AlGeSi2Ti2 (#5) / PET-OMat-S (machine-learned potential) / mixing enthalpy with respect to Fdd2 TiSiGe and Fdd2 TiAlSi: -8.195 meV per atom